Calculated properties

Calculations on an O atom (bonded to 3 In and 1 Zn; 2.76 Å from the defect) at an O vacancy holding one H (charge -1; as H on metal; the missing O was bonded to 1 In, 1 Ga and 2 Zn; nearest metals Ga at 2.0 Å, Zn at 2.1 Å, Zn at 2.1 Å, In at 2.5 Å and Ga at 3.3 Å) in amorphous In-Ga-Zn oxide (In:Ga:Zn = 3:1:2) with r2SCAN meta-GGA (remark: not checked against measurements; a learned potential made the glass; it may ionize in a larger cell; metals trap two of the electrons, and in HSE06 such forms are almost never as stable as charge +1; without the cell's charged background, about 0.2 eV higher per unit of positive charge; with the core hole its sign may differ) yield an initial-state contribution to the O 1s binding energy shift from the average over O atoms in the defect-free film of -0.04 eV and a ΔE_B(O 1s, initial state) with respect to the same site in the defect-free cell of -0.26 eV.
With optB88-vdW//rev-vdW-DF2, we obtain for the reaction ZrCp2Cl2(g) + Si2H6(g) → ZrSi2(s) + 2 CpH(g) + H2(g) + 2 HCl(g) (remark: this method missed its lab check, putting depositions too far uphill) an electronic reaction energy ΔE_r of 3.38 eV, a Gibbs free energy of reaction at 200 °C and 1 bar partial pressure of each gas of 1.51 eV, a Gibbs free energy of reaction at 300 °C and 1 bar partial pressure of each gas of 1.13 eV and a Gibbs free energy of reaction at 400 °C and 1 bar partial pressure of each gas of 0.75 eV.